## cubic TiTaFeCo (No. 216)
DFT (PBEsol) results
magnetic moment: 0.42 μB/atom

## monoclinic Cr7NiMo8B8 (No. 8)
DFT (r2SCAN) results
mean distance from Cr to its 4 nearest neighbours: 2.214 Å
mean distance from Ni to its 4 nearest neighbours: 2.201 Å

## monoclinic ordered In0.25Ga0.75As (No. 6), neutral arsenic vacancy (V(As)) (site 3 of 4), 32-atom cell, from the pure elements
DFT-LDA results
remark: doubtful: it includes the strain energy of another functional's geometry
formation energy: 2.73 eV

## rhombohedral SrSn2As2 (No. 166)
HISS+SOC results
remark: doubtful: so small a gap may close between the k-points
calculated band gap: 0.06 eV